First-principles data

| Formula | Case | Theory | Remark | Apparent activation energy relative to the gas-phase reactant [eV] |
|---|---|---|---|---|
| decomposition of SiH2Cl2* to SiHCl2* + H* over silicon-terminated Mo3Si(110) with preadsorbed bromine (7.4 atoms/nm²) | cell cross-section 1.35 nm^2 | RPBE//rev-vdW-DF2 | the saddle has no imaginary mode on a rigid slab; the layer rearranges into a higher form than its reference, and a lower one may exist | 2.37 |